First-principles data

Hf3Ga2 [P4/mbm, No. 127], on the lattice of Hf3Si2
functional: r2SCAN
B0: 165 GPa